DFT results

crystal  space group  case  experiment  method  remark  result
RaAg2SiS4  I222  -  -  DFT (PBEsol)  -  CBM effective mass 0.25 m_e
Zr-Pt-Ga compound Zr<sub>3</sub>PtGa<sub>5</sub>  #189  -  -  SCAN+rVV10  -  N(E) within ~0.2 eV of E<sub>F</sub> 0.612 states/eV per atom
Ba2SrCaS4  P2/m  -  -  GLLB-SC  -  directionally averaged hole effective mass (harmonic mean) 0.766 m_e
Mn-Fe-Ga compound Mn<sub>2</sub>FeGa  #123  -  -  r2SCAN+SOC  -  N(E) within ~0.2 eV of E<sub>F</sub> 0.684 states/eV per atom; maximum atom-resolved spin moment 2.812 μB; largest orbital moment magnitude on any atom 0.028 μB
Pd-Pt-Ni compound Pd<sub>3</sub>PtNi<sub>6</sub>  #8  ordering with Cm symmetry, 41% of pairs unlike  -  HSE06 hybrid DFT  doubtful: it includes the strain energy of another functional's geometry  formation energy -0.25 eV/atom
Cu3N  Pm-3m  +1.8% shear strain between [001] and [110]  unstrained Cu3N (anti-ReO3, Pm-3m): optical gap 1.92 eV (UV-vis absorption)  mBJ  -  computed energy band gap 0.24 eV
CaC<sub>4</sub>O<sub>4</sub>  #141  -0.8% strain applied along the [100] axis  -  HSE06 hybrid DFT  -  computed E<sub>g</sub> (direct) 5.558 eV; ΔE vs. the undeformed cell 0.398 meV per atom; σ (uniaxial, tension positive) -0.918 GPa
Ta-Cr-Mo compound Ta<sub>6</sub>CrMo<sub>5</sub>  #71  +1.5% isotropic strain within the (010) plane  -  CHGNet 0.3.0 (machine-learned potential)  -  ΔE vs. the undeformed cell 3.408 meV per atom; average in-plane normal stress (+ tensile, − compressive) 2.120 GPa
NiZrGeAs  P4/nmm  -  -  PBEsol+DMFT  -  maximum PM-phase persistent d-shell moment 0.137 μB; maximum equal-time d-shell moment 0.979 μB; quasiparticle mass enhancement factor m*/m<sub>b</sub> 1.242
Ga<sub>3</sub>Al<sub>3</sub>As<sub>2</sub>Sb<sub>4</sub>  #156  -0.8% isotropic strain within the (10-10) plane  -  r2SCAN meta-GGA  -  c lattice constant 20.82 angstrom; theoretical density 4.767 g/cm3; mean nearest-neighbour (NN) spacing 2.555 angstrom; smallest first-neighbour distance of arsenic 2.455 angstrom; maximum first-shell bond length around arsenic 2.562 angstrom; strain component in the direction normal to (10-10) 0.542 %
AlB<sub>5</sub>N<sub>6</sub>  #156  external pressure of 9 GPa  -  DFT (PBEsol)  -  cell volume per atom 6.4 Å3/atom
MoCo2Ti  I4/mmm  at 5 GPa  -  WC  -  computed energy band gap 0.00 eV